Calculated properties

Ge₂Sn₅Si (Cmm2), +3% biaxial strain in the (001) plane, other dimensions held
functional: GFN1-xTB (tight binding)
remark: doubtful: it relaxed to a cell whose proportions differ from the given one's by over 8%
lowest optical phonon frequency at Γ (imaginary shown as negative): 32.86 1/cm

GeC (P6̄m2), -1% biaxial strain in the (0001) plane
functional: r2SCAN
lowest optical phonon frequency at Γ (imaginary shown as negative): 100.1 1/cm

Zr₂Al (I4/mcm)
functional: r2SCAN
lowest optical phonon frequency at Γ (imaginary shown as negative): 102.9 1/cm

Be₂Zn₂SeS₃ (C2)
functional: PET-OMAD-S (machine-learned potential)
lowest optical phonon frequency at Γ (imaginary shown as negative): 103.8 1/cm